Simulation summary

* Pd8InAl2 (C2/m), (100) surface, 19.3 Å film: r²SCAN N(E) within ~0.2 eV of E_F 0.388 states/eV per atom
* SnGe9Si2 (P-4m2), neutral interstitial F atom (F_i), periodic cell with 48 atoms: GFN1-xTB (tight binding) theoretical energy gap between occupied and unoccupied states 0.000 eV
* Mg2HfO4 (Fd-3m), neutral Hf vacancy, 28-atom cell: r²SCAN average outward displacement of the defect's nearest neighbors 0.558 Å, largest displacement of a host atom 0.637 Å
* ordered Ge2.5Si1.5C (Imm2): r²SCAN a 3.612 Å, b-axis length 3.630 Å, unit-cell parameter c 25.98 Å, density 4.596 g/cm³, mean distance to the closest neighbouring atom 2.178 Å, minimum atomic pair distance r_min 2.052 Å
* Fe9PtPd2 (0001) surface (P-3m1), film thickness 19.1 Å: EAM (force field) surface energy σ 1.4 J/m²
* AuCu2 (001) surface (I41/amd), film thickness 11.5 Å: HSE06 theoretical E_g 0.0 eV
* Sc2CoSi2 (010) surface (C2/m), film thickness 3.9 Å: r²SCAN surface energy σ 2.0 J/m²
* Sc3Ni4Ge4 (Immm), neutral Sc vacancy (6-fold site), 33-atom cell, from the pure elements: r2SCAN+rVV10 E_f 3.5 eV
* Pd5Te (Cmmm), neutral Pd vacancy (V_Pd) (site 1 of 3), periodic cell with 36 atoms: HISS N(E) within ~0.4 eV of E_F 0.407 states/eV per atom
* Ra2PdO3 (Immm): LDA (remark: doubtful: it includes the strain energy of another functional's geometry) E_f -2.2 eV per atom
* MoCrC (11-20) surface (P3m1), film thickness 5.9 Å: PBEsol surface energy σ 3.5 J/m²
* isoferroplatinum (FePt3), Pb-on-Pt substitution (Pb_Pt), substituted fraction x = 1/24: PET-OMat-S (machine-learned potential) (remark: not the ground state) ΔE_sub 1.2 eV
* Mg2Pd3Sb (P-3m1): LDA (remark: doubtful: it includes the strain energy of another functional's geometry) E_f -0.7 eV per atom
* BaPdZn2 (R3m), (11-20) surface, 4.4 Å film: rev-vdW-DF2 N(E) within ~0.2 eV of E_F 0.622 states/eV per atom
* Zr2S (P-3m1), Se-on-S substitution (Se_S), substituted fraction x = 1/9: r²SCAN a 3.531 Å, unit-cell parameter c 5.700 Å, average nearest-neighbor distance at the 6-coordinate dopant site 2.659 Å, volumetric strain based on volume per atom 0.963 %
* Y2Ni4ZnAs3 (P-4m2), neutral Y vacancy (V_Y), periodic cell with 30 atoms: r2SCAN+rVV10 N(E) within ~0.4 eV of E_F 0.564 states/eV per atom
* SrIrZnO5 (C2/c), neutral O vacancy (V_O) (site 1 of 3), 32-atom supercell, referenced to the pure elements: HSE06 (remark: doubtful: it includes the strain energy of another functional's geometry) E_f 2.1 eV
* ScZrRh6 (P4/mmm), neutral Rh vacancy (site 2 of 2), 32-atom cell, from the pure elements: r2SCAN+SOC (remark: doubtful: it includes the strain energy of another functional's geometry) E_f 2.2 eV
* Cd2HgS2Te (100) surface (I-4m2), film thickness 4.3 Å: PBEsol theoretical E_g 1.2 eV
* A15 Nb3Ge, Pb-on-Ge substitution (Pb_Ge), substituted fraction x = 1/8: LDA N(E) within ~0.4 eV of E_F 1.109 states/eV per atom
* Y2RuF2 (100) surface (I4/mmm), film thickness 12.2 Å: PBEsol+DMFT largest lasting magnetic moment of any d shell in the paramagnetic regime 0.112 μB, largest equal-time local magnetic moment of any d shell 1.408 μB, quasiparticle mass enhancement factor m*/m_b 1.079
* TiIr4Al5 (P4/mmm): PBEsol min. optical phonon freq. at Γ (imag. as negative) 61.78 cm⁻¹
* Al2MoW4 (R-3m): HSEsol atomic volume 15 Å³/atom
* ordered In0.75Ga0.25As (P-4m2), Zn-on-In substitution (Zn_In) (site 3 of 3), substituted fraction x = 1/12: r²SCAN (remark: doubtful) total magnetic moment per cell 0.472 μB, largest single-site spin moment (m_max) 0.058 μB